First-principles data

crystal & symmetry & system & functional & remark & result \\
\hline
o-HfO2 & Pca21, No. 29 & lanthanum replacing hafnium, total magnetic moment 1 μB for q = 0 and 0 μB for q = -1 & HSE06 + one-dimensional multiphonon theory & the same atoms are lower as another defect; from an extrapolated curve; near or past the s-wave limit, so it only shows fast capture; such values missed their lab check badly, and real capture can be far faster & hole trapping cross-section at 300 K, direct multiphonon mechanism, trap charge -1 before capture 1.2e-13 cm²; hole trapping cross-section at 150 K, direct multiphonon mechanism, trap charge -1 before capture 2.3e-13 cm²; hole trapping cross-section at 450 K, direct multiphonon mechanism, trap charge -1 before capture 8.6e-14 cm²; hole capture coefficient Cp at 300 K by direct multiphonon capture, initial charge state -1 7.8e-07 cm³/s; activation energy of the hole capture cross section near 300 K for charge state -1 -0.02 eV \\
4H-SiC & P63mc & Ga on Si's site next to a vacancy of Si, on the hexagonal site of Si and the quasi-cubic site of Si, net spin 3 μB at charge -2 and 2 μB at charge -3 & r²SCAN + one-dimensional multiphonon theory with HSE06 coupling & the spin is unsure; the pair isn't bound at some charges; from an extrapolated curve; such values missed their lab check badly, and real capture can be far faster & electron capture cross section by direct multiphonon emission at 300 K for the defect in charge state -2 6.8e-21 cm² \\